Calculated properties

1. Sn–Hf pair (neutral atoms, isolated), lowest state found, φ defined by V(r) = (Z_1Z_2e²/4πε_0r)φ(r): scalar-relativistic r2SCAN (remark: not checked against measurements) screening function at an interatomic distance of 0.9 Å 0.00746, screening function at an interatomic distance of 1 Å 0.00524
2. bare Ir(111), reaction RuCp2 → Ru(C5H5)* + C5H5* (dissociative adsorption), 1.02 nm² cell: r2SCAN+rVV10 (remark: crowded by its periodic images) change in zero-point energy from the separated reactants to the product -0.04 eV
3. gas-phase reaction Mg(NiPr2)2 → Mg(NiPr2) + NiPr2: ωB97M-V//PBE0-D3(BJ) (remark: not checked against measurements) reaction enthalpy for bond cleavage at 298 K 314.9 kJ/mol, Gibbs energy change on reaction at 298 K and 1 bar 257 kJ/mol, Gibbs energy change on reaction at 500 K and 1 bar 214 kJ/mol, Gibbs energy change on reaction at 700 K and 1 bar 171 kJ/mol
4. dissociation of adsorbed Al(N(CH3)2)F into adsorbed Al(N(CH3)2) and adsorbed F on the Al-terminated RuAl(100) surface: harmonic transition-state theory on r2SCAN+rVV10//rev-vdW-DF2 (remark: the same calculation in rev-vdW-DF2 missed its lab check on barriers) log10 k_f(200 °C) in s⁻¹ 3.1, log10 k_f(300 °C) in s⁻¹ 4.9, log10 k_f(400 °C) in s⁻¹ 6.1, log10 k_b (s⁻¹ per site, unit coverages) at 300 °C 8.8
5. •Si≡Si_2O centre near the interface of Si(001)/SiO2/La:HfO2, interface 1 (SiO2 on the upper Si(001) face), 0.5 Å into the Si: r2SCAN meta-GGA (remark: one site in one model; the same calculation in HSE06 failed its lab check) effective U for charge state 0 0.93 eV
6. hydroxylated monoclinic ZrO2(-111) facet bearing 4.5 bridging OH groups per square nanometer, reaction O-H* + Hf(NO3)4 → O-Hf(NO3)3* + HNO3, in-plane cell area 1.33 nm², pressure of the gas 10 Pa: transition-state theory on optB88-vdW//r2SCAN+rVV10 (remark: r2SCAN+rVV10 missed its lab check on sticking probabilities; a higher saddle may lie on the way; a lower path may exist; the saddle may be that of another motion) log10(k_−1/s⁻¹) for the reverse step at 250 °C 12.0, log10 of the probability of reaction per gas-surface collision at 250 °C 0.0
7. an adatom of Cu on free-standing monolayer 1T-PtSe2: HSE06 hybrid DFT (remark: such sites, shapes and spins missed their lab check) Cu height above the top atomic layer in charge state 0 0.95 Å, Bader charge on Cu (q = 0) 0.42 e, μ_spin, net, at charge -1 0.0 μ_B, d_NN(Cu–Se), q = -1 2.31 Å, Cu height above the top atomic layer in charge state -1 0.38 Å, Bader charge on Cu (q = -1) 0.37 e
8. oxygen-deficient tetragonal HfO2 (P42/nmc), 1.56% of O sites vacant with no charge compensation, epitaxially matched to polar-phase (001) at 0% in-plane biaxial strain, oriented to minimize its own energy, Hf32O63 cell: r2SCAN+rVV10 average Bader charge of Hf 2.70 e, average Bader charge of O -1.37 e
9. Cu2O(100) with 5.6 bridging OH/nm² (model of native copper oxide), reaction O-H* + HfCp(NMe2)3 → O-Hf(C5H5)(NMe2)2* + HNMe2 (HfCp(NMe2)3 = (cyclopentadienyl)tris(dimethylamido)hafnium), in-plane cell area 1.43 nm², pressure of the gas 10 Pa: transition-state theory on r2SCAN+rVV10 (remark: this method missed its lab check on sticking probabilities) log10 of the net rate per site in s⁻¹ at 150 °C, for this reaction in the absence of competing ones 4.1, log10 of the net rate per site in s⁻¹ at 250 °C, for this reaction in the absence of competing ones 4.1, log10 of the net rate per site in s⁻¹ at 350 °C, for this reaction in the absence of competing ones 3.9, log10 of the net rate per site in s⁻¹ at 450 °C, for this reaction in the absence of competing ones 3.2
10. a-SiO2 slab with 4.1 surface OH per nm², reaction O-H* + HfCpCl3 → O-Hf(C5H5)Cl2* + HCl (HfCpCl3 = trichloro(cyclopentadienyl)hafnium), in-plane cell area 1.45 nm², pressure of the gas 10 Pa: transition-state theory on HSE06-D3(BJ)//r2SCAN+rVV10 (remark: r2SCAN+rVV10 missed its lab check on sticking probabilities; a lower path may exist; one patch of a glass that a learned potential made; the slab has a lower form) activation energy of the reaction from the adsorbed state, from the local Arrhenius slope at 250 °C 0.53 eV, log k (base 10, k in s⁻¹) for the surface reaction from the adsorbed state at 250 °C 7.5, log10(k_−1/s⁻¹) for the reverse step at 250 °C 7.3, log10 of the probability of reaction per gas-surface collision at 250 °C -1.3
11. wet-etch step in which aqueous F⁻ breaks the Ge-Sn bond of the GeSn cluster model GeH2(OH)-SnH3, 3 more waters included explicitly, 1 mol dm⁻³ etchant, proceeds directly with no adduct: ωB97M-V/SMD//B3LYP-D4 (remark: this method missed its lab check) ΔG of the reactant complex vs. separated reactants (25 °C) 27.2 kJ/mol, G(TS1) − G(separated reactants) for Ge-F formation and Ge-Sn cleavage at 25 °C 103.4 kJ/mol, Gibbs free energy of the intermediate (bond cleaved, new group on the central atom) relative to the separated reactants at 25 °C 86.9 kJ/mol, ΔG(separated reactants → TS2) for Ge–O bond formation with transfer of H at 25 °C 129.4 kJ/mol, relative free energy of the product complex (PC) at 25 °C, with the sum of the isolated reactants set to zero 48.9 kJ/mol
12. gaseous CrOCl2, name: dichlorooxochromium: CCSD(T)//ωB97X-D3(BJ) (remark: not checked against measurements; a large triples correction; spin-contaminated) adiabatic ionization energy 10.39 eV
13. gas-phase abstraction Rh(C2H4)2(acac) + H → Rh(CH3C(O)CHC(CH2)O)(C2H4)2 + H2, acac: acetylacetonate: PW6B95-D3(BJ)//ωB97X-D3(BJ) (remark: the same calculation in ωB97M-V missed its lab check on activation energies) activation enthalpy ΔH‡ at 298 K for the doublet pathway from isolated reactants 18.8 kJ/mol
14. gas-phase reaction BiH2(OMe) → BiH3 + HCHO: ωB97M-V//PBE0-D3(BJ) (remark: not checked against measurements) reaction enthalpy ΔH_r at T = 298 K 78.7 kJ/mol, Gibbs energy change on reaction at 298 K and 1 bar 37 kJ/mol, Gibbs energy change on reaction at 500 K and 1 bar 8 kJ/mol, Gibbs energy change on reaction at 700 K and 1 bar -20 kJ/mol
15. low-density amorphous structure of InGaZnO4 at 4.75 grams per cubic centimetre, In atom (bonded to 5 O at 2.11 to 2.29 Å), non-defective cell, melt-quench realization 1: r2SCAN meta-GGA (remark: such values missed their lab check, which had only other elements; a learned potential made the glass; the sign means little, as η is near 1) ¹¹⁵In C_Q -293 MHz, electric-field-gradient (EFG) asymmetry η 0.95
16. single Cu atom on freestanding 1H-WSe2 monolayer with one Se vacancy in the top Se layer: RPBE on r2SCAN+rVV10 geometries (remark: not checked against measurements; the path crosses beside the opening) permeation barrier through the sheet from the upper side, relative to the adsorption site where the atom lands 3.85 eV, through-layer migration barrier for an atom landing on the lower face, relative to its landing site 2.25 eV
17. amorphous oxide of In and Ga in the atomic ratio 1:1, Ga atom (bonded to 5 O; to 4 O without the defect; 2.45 Å from the defect) at interstitial H (charge -1; as a hydroxyl; nearest metals Ga at 2.4 Å, Ga at 2.5 Å, Ga at 2.5 Å, Ga at 2.8 Å and In at 2.9 Å): r2SCAN meta-GGA (remark: not checked against measurements; a learned potential made the glass; it may ionize in a larger cell; metals trap two of the electrons, and in HSE06 such forms are almost never as stable as charge +1; includes a lasting rearrangement of the glass; without the cell's charged background, about 0.2 eV higher per unit of positive charge; with the core hole its sign may differ) Ga 1s binding energy shift in the initial-state approximation, relative to the Ga mean in the pristine film -0.21 eV, Ga 1s BE shift (initial state only, same atom, defective minus pristine) -0.04 eV
18. pristine Mo(110), reaction Mo(cht)(CO)3 → Mo(cht)(CO)2* + CO* (Mo(cht)(CO)3 = tricarbonyl(cycloheptatriene)molybdenum) at a full inhibitor layer of pyridine (bound by pyridine → C5H4N* + ½ H2; 4.6 per nm²), less one molecule per cell,, in-plane cell area 1.54 nm², pressure of the gas 10 Pa: transition-state theory on optB88-vdW//r2SCAN+rVV10 (remark: not checked against measurements; a spectator ligand has slipped on or left its metal; from a constrained structure, not a true saddle; the inhibitors move aside, over an unknown barrier; the top may be a constrained point on the way into the layer; with estimated vibrations) log10 of the net rate per site in s⁻¹ at 150 °C, for this reaction in the absence of competing ones -11.9, log10 of the net rate per site in s⁻¹ at 250 °C, for this reaction in the absence of competing ones -10.3, log10 of the net rate per site in s⁻¹ at 350 °C, for this reaction in the absence of competing ones -9.2
19. monoclinic HfO2 (P21/c), B on Hf's site, charge +1, spin 1, about C1 symmetry, nucleus: O with 3 Hf at 2.11 to 2.24 Å and 1 O at 2.19 Å, 3.84 Å from the atom with the most spin: HSE06 hybrid DFT (remark: a lower, rearranged state exists) ¹⁷O isotropic hyperfine coupling constant -19.2 MHz, ¹⁷O anisotropic HFCC A_aniso (A∥ = A_iso + 2A_aniso) -52.1 MHz, ¹⁷O nuclear quadrupole coupling e²Qq/h -10.8 MHz, EFG asymmetry (V_xx − V_yy)/V_zz 0.09, Voronoi atomic spin population ρ 0.663 electrons, s-projected spin magnetization within the atom's PAW sphere 0.010 electrons
20. interstitial H near the a-HfO2/a-InGa3Zn2O8 interface, host a-InGa3Zn2O8, depth from interface 1: 1.4 Å, bonded neighbors: 1 O at q = +1, 1 In and 1 Zn at q = -1, Fermi level: VBM of a-InGa3Zn2O8, reservoir: H2 molecules: r2SCAN meta-GGA (remark: one site in one model; not checked against measurements) E_f (q = +1) -2.63 eV
21. bare (100)-oriented TiN surface, ordered monolayer of the phosphonic acid C18H39O3P (R-PO(OH)2 → RPO3* + H2, R = octadecyl), molecular coverage 3.74 nm⁻², 1 per periodic cell: rev-vdW-DF2 (remark: this kind of calculation missed its lab check; such changes were mostly too negative) overlayer-induced change in work function ΔW 0.63 eV
22. H-covered Si(111), reaction H(g) + H* → H2(g) (abstraction by a radical) at a surface Si atom, 1.15 nm² cell: HSE06-D3(BJ)//r2SCAN+rVV10 with a ωB97M-V cluster correction (remark: not checked against measurements) reaction energy ΔE, separated reactants → separated products -1.07 eV, E_rxn with the gaseous product still adsorbed, relative to the separated reactants -1.10 eV, desorption energy of the gaseous product 0.03 eV
23. β-Si3N4(0001) with 6.0 NH2/nm² and 6.0 NH/nm², band of the skeletal bend at Mo bonded to five C and N (mixed with the skeletal bend at C bonded to Mo and O; 2 modes per cell) at the reacting site after the step Mo(CO)6 → Mo(CO)5* + CO, cell area 1.5 nm²: r2SCAN+rVV10 (remark: the product may have lower forms) contribution of the assigned motion to the band 36 %
24. the reaction PF2* → PF* + F* on Si-terminated IrSi(011) (axes b < a < c): rev-vdW-DF2 breaking F-P bond distance at the TS 1.83 Å, absolute value of the transition-state imaginary frequency, frozen slab 183 1/cm, transition-state net Bader charge of the adsorbate -0.19 e, zero-point vibrational energy correction to the forward reaction barrier -0.04 eV
25. one V atom on an ideal, vacancy-free GaS ML membrane (freestanding): r2SCAN+rVV10 (remark: this method missed its lab check) E_sheet + E_free atom − E_sheet+atom at the most stable site 2.24 eV, transition-state energy relative to the isolated atom, for passage through the sheet -0.70 eV, energy relative to bulk V at its deepest site 2.67 eV, E_TS for penetration vs. bulk V 4.21 eV
26. wurtzite gallium nitride (P63mc), H at an interstitial site neighboring Li incorporated on the Ga sublattice, -1 charge state, C_3v configuration: r2SCAN meta-GGA H–N bond length at the defect 1.012 Å, Li–H bond length at the defect 1.810 Å, total spin magnetic moment 0 μ_B
27. a-HfO2/a-InGaZnO4 interface with a nearby oxygen vacancy, at a depth of 1.4 Å in amorphous InGaZnO4 from interface 1, with 1 Ga and 2 Zn nearest neighbors: TASK (remark: one site in one model; a metastable level in HSE06; the glass itself may hold the carrier; includes a wider rearrangement of the stack; the carrier is trapped on other atoms nearby; not converged with the cell's size; the same calculation in HSE06 missed its lab check) E_t − E_v (+1/0), a-InGaZnO4 1.91 eV
28. the reaction Ru(dmbd)(CO)3* → Ru(CH3C(CH)C(CH2)CH3)(CO)3* + H* on Ru(10-15), dmbd: 2,3-dimethylbutadiene: harmonic transition-state theory on rev-vdW-DF2 (remark: this method missed its lab check on barriers; it probably has a faster way to split) log10 k_f(200 °C) in s⁻¹ 1.8, log10 k_f(300 °C) in s⁻¹ 3.9, log10 k_f(400 °C) in s⁻¹ 5.4, log10 k_b (s⁻¹ per site, unit coverages) at 300 °C -12.7, log10 of the probability of reaction per surface impingement from the gas at 300 °C 0.0
29. zircon-type hafnium silicate, P incorporated on the Si sublattice, charge 0, spin 1/2, about C2 symmetry, nucleus: Si with 4 O at 1.62 to 1.63 Å, 5.5 Å from the atom with the most spin, mean of 2 alike: HSE06 hybrid DFT (remark: this charge is never the stable one) Voronoi atomic spin population ρ 0.001 electrons
30. an adlayer of acac on Al/Rh-terminated RhAl(110), 1.77 nm² cell, acac: acetylacetonate: rev-vdW-DF2 (remark: not checked against measurements; the surface itself rearranges; at best metastable in rev-vdW-DF2) adlayer energy of formation normalized per adsorbate, 5.1 adsorbates per nm², reference gases CH4, H2O and H2 4.94 eV
31. gas-phase ligand-exchange reaction TaF5 + SiH(CH3)3 → TaHF4 + SiF(CH3)3: r2SCAN-D4//ωB97X-D3(BJ) (remark: not checked against measurements) enthalpy change of the reaction at 298 K 24.0 kJ/mol
32. absorbed moisture (a single H2O, molecular or as two -OH groups) in amorphous indium-gallium-zinc oxide with a metal atom ratio of 1:3:6, at a site beside a void where it rests at charge 0 as two hydroxyls, with O bonded to Ga at 1.93 Å, Zn at 2.18 Å, In at 2.28 Å, and O bonded to Zn at 2.00 Å, Zn at 2.08 Å, Ga at 2.12 Å: DD-PBE0 (remark: a learned potential made the glass; not checked against measurements, and a related check on crystals missed; one site in one model) energy of two hydroxyls relative to the intact molecule -0.35 eV